Experimentally, ZnAl2S4 (β', P63mc) has a density of 2.63 g/cm³ (298 K).
Task: estimate the r²SCAN result for zinc thioaluminate [P-42m].
Answer: crystallographic density D_x 2.863 g/cm^3, average nearest-neighbor distance ⟨d_NN⟩ 2.277 Å, a 5.171 Å, lattice constant c 5.370 Å and average of the 3 shortest interatomic distances from the S site 2.290 Å

Q: What does PBEsol give for NbTiSi3C5 [P3m1] (remark: without LO-TO splitting)?
A: The top zone-centre optical mode is 792 1/cm.